Calculated properties

free-standing (101) slab of tetragonal (P42/nmc) HfO₂ with 3 cation layers, indexed in a 3.6 × 3.6 × 5.2 Å basis, double-sided H₂O adsorption, 4 per side per 45 Å² cell by r²SCAN+rVV10 (remark: not checked against measurements; it may have no barrier to the lower form; only metastable) -> energy relative to the most stable structure found for this film 53 meV per cation